* amorphous Ga-Zn oxide (Ga:Zn = 5:1), O atom (bonded to 2 Ga and 1 Zn; 2.85 Å from the defect) at an O vacancy (charge +2; the missing O was bonded to 3 Ga; nearest metals Ga at 1.9 Å, Ga at 2.6 Å, Ga at 2.8 Å, Ga at 3.0 Å and Ga at 3.0 Å): r2SCAN (remark: such values missed their lab check; a learned potential made the glass; includes a lasting rearrangement of the glass) C_Q (e²qQ/h) of ¹⁷O 5.69 MHz, quadrupole asymmetry parameter η 0.32
* gallium zinc oxide (amorphous, 1 Ga per 1 Zn), O atom (bonded to 2 Ga and 1 Zn; 2.76 Å from the defect) at an O vacancy holding one H (charge -1; as H on metal; the missing O was bonded to 1 Ga and 3 Zn; nearest metals Zn at 1.7 Å, Ga at 1.7 Å, Zn at 1.8 Å, Zn at 2.1 Å and Zn at 3.7 Å): LAK on r2SCAN geometries (remark: such values missed their lab check; a learned potential made the glass; it may ionize in a larger cell; metals trap two of the electrons) C_Q (e²qQ/h) of ¹⁷O 4.97 MHz
* amorphous indium gallium zinc oxide with an atomic ratio of In:Ga:Zn = 3:2:1, O atom (bonded to 1 In and 2 Ga; 2.81 Å from the defect) at an O vacancy holding one H (charge +1; as H on metal; the missing O was bonded to 2 In and 1 Ga; nearest metals In at 1.9 Å, In at 2.1 Å, Ga at 2.7 Å, Ga at 3.1 Å and Ga at 3.4 Å): r2SCAN (remark: such values missed their lab check; a learned potential made the glass) C_Q (e²qQ/h) of ¹⁷O 5.92 MHz, quadrupole asymmetry parameter η 0.59
* indium gallium oxide (amorphous, 1 In per 5 Ga), O atom (bonded to 1 In and 2 Ga; 3.98 Å from the defect) at an O vacancy holding one H (charge -1; as H on metal; the missing O was bonded to 1 In and 2 Ga; nearest metals Ga at 1.3 Å, Ga at 2.0 Å, In at 2.2 Å, Ga at 3.5 Å and Ga at 3.6 Å): r2SCAN (remark: such values missed their lab check; a learned potential made the glass; metals trap two of the electrons, and in HSE06 such forms are almost never as stable as charge +1) C_Q (e²qQ/h) of ¹⁷O 5.16 MHz, quadrupole asymmetry parameter η 0.31